Computed values

alpha-quartz SiO$_2$ (No. 154), hydrogen–boron defect pair (H$_\text{i}$–B$_\text{Si}$), spin-polarized, total moment 1 μB at charge state +1 and 0 μB at charge state 0; HSE06 (remark: one vibration describes it poorly; from an extrapolated curve; such barriers missed their lab check, and real ones can be far lower); classical capture barrier from the configuration-coordinate curves (hole capture at charge 0): 0.32 eV; Marcus capture barrier (hole capture at charge 0): 0.31 eV
m-HfO$_2$, rhodium substituting for hafnium (Rh$_\text{Hf}$), spin-polarized, total moment 0 μB at charge state -1 and 1 μB at charge state -2; r2SCAN (remark: the carrier changes its orbital on the way; the host also self-traps holes; such barriers missed their lab check, and real ones can be far lower); classical capture barrier from the configuration-coordinate curves (hole capture at charge -2): 1.21 eV; Marcus capture barrier (hole capture at charge -2): 1.05 eV
β-Si$_3$N$_4$, arsenic substituting for nitrogen (As$_\text{N}$), N site, CN = 3 (Si), d$_{avg}$ = 1.74 Å, M = 1 μB (q = -1), 0 μB (q = -2), metastable at q = -2; HISS (remark: one charge is never the lowest (negative U); such barriers missed their lab check, and real ones can be far lower); classical capture barrier from the configuration-coordinate curves (electron capture at charge -1): 0.13 eV; Marcus capture barrier (electron capture at charge -1): 0.13 eV; Marcus capture barrier (hole capture at charge -2): 2.38 eV
Si, nitrogen interstitial defect (N$_\text{i}$), spin-polarized, total moment 0 μB at charge state +1 and 1 μB at charge state 0; r2SCAN (remark: the carrier changes its orbital on the way; such barriers missed their lab check, and real ones can be far lower); classical capture barrier from the configuration-coordinate curves (hole capture at charge 0): 0.03 eV; Marcus capture barrier (hole capture at charge 0): 0.03 eV
4H-SiC (P63mc), Pt on Si's site, on the hexagonal site of Si, net spin 1 μB at charge +1 and 2 μB at charge 0; HSE06 (remark: the spin is unsure; from an extrapolated curve; such barriers missed their lab check, and real ones can be far lower); classical capture barrier from the configuration-coordinate curves (electron capture at charge +1): 2.34 eV; classical capture barrier from the configuration-coordinate curves (hole capture at charge 0): 0.72 eV
GaN, rhenium substituting for gallium (Re$_\text{Ga}$), spin-polarized, total moment 2 μB at charge state +2 and 1 μB at charge state +1; HSE06 (remark: from an extrapolated curve; such barriers missed their lab check, and real ones can be far lower); classical capture barrier from the configuration-coordinate curves (electron capture at charge +2): 0.23 eV
InGaZnO4 (P2/m), Al on Ga's site next to a vacancy of O, with its cations ordered, on the O site with 1 Ga + 3 In neighbours at a mean 2.15 Å, net spin 0 μB at charge +2 and 1 μB at charge +1; r2SCAN (remark: one charge is never the lowest (negative U); the pair isn't bound at some charges; one charge would lose its carrier to a band; from an extrapolated curve; such barriers missed their lab check, and real ones can be far lower); classical capture barrier from the configuration-coordinate curves (electron capture at charge +2): 0.18 eV; Marcus capture barrier (electron capture at charge +2): 0.20 eV; Marcus capture barrier (hole capture at charge +1): 0.45 eV